Simulation summary

With r2SCAN, we obtain for interstitial H near the interface of fully strained Si₀.₅Ge₀.₅ on Si(001) (1.4 Å into the Si from interface 1, bonded to 2 Si at charge +1, bonded to 1 Si at charge -1) (remark: one site in one model; shallow levels aren't counted) a stable charge state at the VBM of Si₀.₅Ge₀.₅ of 1 e and a lowest-energy charge state with the Fermi level at the Si₀.₅Ge₀.₅ CBM of -1 e.

With HISS, we obtain for a Si₂Ge≡Ge• centre near the SiO₂/relaxed Si₀.₅Ge₀.₅(001) interface (z = 0.5 Å into Si₀.₅Ge₀.₅, with z = 0 at interface 2) (remark: one site in one model; shallow levels aren't counted) a stable charge state at the VBM of Si₀.₅Ge₀.₅ of 0.00 e and a lowest-energy charge state with the Fermi level at the Si₀.₅Ge₀.₅ CBM of -1 e.

Calculations on interstitial hydrogen near the interface of a HfO₂/SiO₂ stack on Si₀.₅Ge₀.₅(001) strained to the Si lattice (0.3 Å into the Si0.5Ge0.5 from interface 1, the upper (001) face of Si0.5Ge0.5 against SiO2, bonded to 1 Ge + 1 Si at charge +1, bonded to 1 Si at charge -1) with HSE06 (remark: one site in one model; shallow levels aren't counted) yield a stable charge state at the VBM of Si₀.₅Ge₀.₅ of 1 e and a lowest-energy charge state with the Fermi level at the Si₀.₅Ge₀.₅ CBM of -1 e.